Task: estimate the r2SCAN + SOC result for Co3Ir (No. 25).
Answer: magnetic anisotropy constant 1.86 MJ/m³, magnetic anisotropy energy 0.18 meV per magnetic atom and magnetic anisotropy field 3.1 T

Task: estimate the r2SCAN with HSE06 band edges result for W vacancy in WO3 (Pbcm) (in the growth that favours it most) (remark: The perfect crystal gains by a distortion that a defect or a carrier set off in the larger supercell, so it is probably unstable at 0 K, and these numbers are for the undistorted form).
Answer: formation energy with Fermi level at valence band top (charge +2) 4.63 eV, formation energy with Fermi level at valence band top (charge +1) 6.28 eV, formation energy with Fermi level at valence band top (charge -1) 9.24 eV and formation energy with Fermi level at valence band top (charge -2) 10.79 eV